Calculated properties

Formula & Space group & Case & Theory & Result \\
\hline
intermetallic Cd6LaSc & P4/mmm, No. 123 & - & rMS-RPBEl & density of states within about 0.2 eV of the Fermi energy 0.378 states/eV per atom \\
potassium tantalum bromide K2TaBr6 & Fm-3m, No. 225 & +2.4% uniaxial strain along [110] & PBEsol+SOC & density of states within about 0.2 eV of the Fermi energy 0.833 states/eV per atom \\
intermetallic V2Au & I4/mmm, No. 139 & - & OFR2 & density of states within about 0.2 eV of the Fermi energy 0.675 states/eV per atom; average Fermi velocity 3.430 10⁵ m/s \\
RePtSe2Te2 & P-3m1, No. 164 & - & rVV10 & density of states within about 0.2 eV of the Fermi energy 0.502 states/eV per atom; electron spin polarization in an energy window around EF 57.88 %; GH 25.62 GPa; Young's modulus (Voigt–Reuss–Hill average) 65.72 GPa; single-crystal elastic constant C11 122.2 GPa; single-crystal elastic constant C12 45.53 GPa \\
palladium selenide Pd2Se3 & R-3m, No. 166 & - & rVV10 & density of states within about 0.2 eV of the Fermi energy 0.563 states/eV per atom; GH 24.54 GPa; Young's modulus (Voigt–Reuss–Hill average) 66.09 GPa; single-crystal elastic constant C11 109.9 GPa; single-crystal elastic constant C12 61.50 GPa; single-crystal elastic constant C13 56.40 GPa \\
hafnium oxide Hf2O & P-3m1, No. 164 & - & PBEsol & density of states within about 0.2 eV of the Fermi energy 0.264 states/eV per atom; average Fermi velocity 5.849 10⁵ m/s; GH 108.5 GPa; Young's modulus (Voigt–Reuss–Hill average) 274.3 GPa; single-crystal elastic constant C11 340.8 GPa; single-crystal elastic constant C12 108.8 GPa \\
HfPt2Se4Te2 & Cm, No. 8 & +2% biaxial strain in the (001) plane & rev-vdW-DF2 & density of states within about 0.2 eV of the Fermi energy 0.239 states/eV per atom; elastic strain energy 6.066 meV per atom; average of the two in-plane principal stresses (tension taken as positive) 2.108 GPa \\
magnesium copper oxide MgCu2O3 & Cmmm, No. 65 & - & r2SCAN & density of states within about 0.2 eV of the Fermi energy 0.363 states/eV per atom \\
HfSi2 (hafnium disilicide) & P6222, No. 180 & on the lattice of TiSi2 & HSE06 & density of states within about 0.2 eV of the Fermi energy 0.253 states/eV per atom \\
WTa2Co & R-3m & - & PBEsol & density of states within about 0.2 eV of the Fermi energy 1.079 states/eV per atom; average Fermi velocity 3.221 10⁵ m/s \\
In2SiO & I-42d & - & LDA & density of states within about 0.2 eV of the Fermi energy 0.107 states/eV per atom \\
intermetallic Ti3Mo5 & P4/mmm, No. 123 & - & LDA & density of states within about 0.2 eV of the Fermi energy 1.072 states/eV per atom \\
ZrPt5Ag2 & I4/mmm & - & OFR2 & density of states within about 0.2 eV of the Fermi energy 0.613 states/eV per atom \\
Mo2ReS4Se2 & Cm & at 1 GPa & LDA & density of states within about 0.2 eV of the Fermi energy 0.563 states/eV per atom \\
intermetallic Co4AuSn5 & P4/mmm, No. 123 & - & LDA & density of states within about 0.2 eV of the Fermi energy 0.911 states/eV per atom; electron spin polarization in an energy window around EF -32.36 %; largest local magnetic moment (spin contribution) 0.440 μ_B \\
Ti2PBi & P63/mmc, No. 194 & - & LDA & density of states within about 0.2 eV of the Fermi energy 0.423 states/eV per atom; GH 69.56 GPa; Young's modulus (Voigt–Reuss–Hill average) 175.7 GPa; single-crystal elastic constant C11 188.3 GPa; single-crystal elastic constant C12 87.44 GPa; single-crystal elastic constant C13 92.43 GPa \\
TiNi6Ga & P4/mmm & - & LDA & density of states within about 0.2 eV of the Fermi energy 0.793 states/eV per atom \\
ZrTiSi & P-62m & - & optB86b-vdW+SOC & density of states within about 0.2 eV of the Fermi energy 0.692 states/eV per atom \\
magnesium scandium germanide MgSc2Ge2 & P4/mbm, No. 127 & +0.75% shear strain between [001] and [110] & r2SCAN & density of states within about 0.2 eV of the Fermi energy 0.282 states/eV per atom; elastic strain energy 0.268 meV per atom; stress in shear 0.600 GPa \\
intermetallic SrPtAu4 & P-6m2, No. 187 & on the lattice of SrPtCu4 & LDA & density of states within about 0.2 eV of the Fermi energy 0.178 states/eV per atom \\
intermetallic NbTa & Cmmm, No. 65 & on the lattice of NbMo & mBEEF & density of states within about 0.2 eV of the Fermi energy 1.280 states/eV per atom; average Fermi velocity 5.887 10⁵ m/s \\
CaYPd4Si2P2 & P4mm, No. 99 & +3% uniaxial strain along [110] & HSE06 & density of states within about 0.2 eV of the Fermi energy 0.285 states/eV per atom \\
B19 TiPt & - & - & LDA & density of states within about 0.2 eV of the Fermi energy 1.033 states/eV per atom; average Fermi velocity 3.302 10⁵ m/s \\
magnesium dysprosium sulfide MgDy2S3 & P-3m1, No. 164 & - & PBEsol & density of states within about 0.2 eV of the Fermi energy 1.942 states/eV per atom; electron spin polarization in an energy window around EF -90.91 %; largest local magnetic moment (spin contribution) 4.518 μ_B \\